Simulation summary

Q: What does r²SCAN give for TaNb10 (C2/m) (+1% biaxial strain in the (001) plane)?
A: The volume is 18.1 Å³ per atom.

Task: estimate the HSE06 result for tetragonal LaBaS$_{2}$Br (P4/nmm, #129).
Answer: calculated electronic band gap 0.00 eV

Task: estimate the rVV10 result for ZrSPo (Pnma).
Answer: ΔE$_{f}$ -1.13 eV/atom

Q: What does r²SCAN give for triclinic In$_{4}$Au$_{5}$AgSb$_{4}$ (P-1, #2) (at 3 GPa)?
A: The calculated electronic band gap is 0.00 eV.